Simulation summary

Ga1 Ge1 Pt6 Si1 [#174]
functional: SCAN
remark: doubtful: it includes the strain energy of another functional's geometry
enthalpy of mixing ΔH_mix from the P6̄ end members Pt₆GeSi₂ and Pt₆GeGa₂: -17.37 meV per atom